Computed values

thermal ALD of NiSi on Ni/Si-terminated NiSi(111) from Ni(dmap)2, then SiH3N(CH3)2, doses: 10 Pa for 2 s then 100 Pa for 10 s, with 5 s purges, dmap: 1-dimethylamino-2-propoxide
functional: a mean-field microkinetic model on r2SCAN+rVV10//rev-vdW-DF2 (worse than guessing on published processes)
remark: this model missed its lab check; the precursor already loosens a ligand as it lands; the model has no sink for the precursor's carbon, so any that stays limits growth; saturation is unsure, as dense layers rebuild the surface; no growth of NiSi, with solid Si3N4 favoured; that may be false, as this functional puts deposition too far uphill
net Ni growth per cycle (200 °C): 0.00 atoms/nm²
net Si growth per cycle (200 °C): 0.00 atoms/nm²